[HISS] C vacancy near the interface of SiO2 on 4H-SiC(11-20), 4H-SiC side of interface 2, depth 3.8 Å, site with 4 Si neighbors (remark: one site in one model; a metastable level in HSE06; a nearby site is lower; a lower state of another sort isn't counted; includes a wider rearrangement of the stack; the same calculation in HSE06 missed its lab check): thermodynamic charge-state transition energy (+1/0) measured from the valence band top of 4H-SiC = 1.10 eV